third intermediate in the aqueous oxidation of the Cd-Te bond of Cd(OH)(H2O)2-TeH (a cluster model of CdTe) by Br2, 3 further explicit waters, etchant at 1 mol/L, multistep oxidation; at this point: with the bond whole and no new group other than water on the metal after the oxidant has split by B3LYP-D4/C-PCM → r(Cd–Te_leaving) 2.873 Å